Formula, Case, Functional, Remark, Result
amorphous In-Ga oxide (In:Ga = 1:1), "O vacancy holding one H (charge 0; as H on metal; the missing O was bonded to 1 In and 2 Ga; nearest metals Ga at 1.8 Å, In at 2.1 Å, Ga at 2.8 Å, In at 3.5 Å and Ga at 3.7 Å)", HSE06, not checked against measurements; a learned potential made the glass; it may ionize in a larger cell, energy relative to the average of the two neighboring charge states (positive if this form is never stable) 0.87 eV
a-InGaZnO (In:Ga:Zn = 2:1:1), "interstitial H (charge 0; as H on metal; nearest metals Zn at 1.8 Å, Zn at 1.9 Å, In at 2.0 Å, Zn at 2.4 Å and Ga at 3.2 Å)", HSE06, not checked against measurements; a learned potential made the glass, "energy relative to the mean of the two neighbouring charge states, positive if this form is never stable, counting only the hydride at -1 2.26 eV"
a-InGaZnO (In:Ga:Zn = 1:1:2), "O vacancy holding one H (charge 0; as H on metal; the missing O was bonded to 1 In, 1 Ga and 2 Zn; nearest metals In at 1.6 Å, Zn at 2.3 Å, Zn at 2.4 Å, Ga at 2.4 Å and Ga at 3.5 Å)", HSE06, not checked against measurements; a learned potential made the glass, energy relative to the average of the two neighboring charge states (positive if this form is never stable) 0.91 eV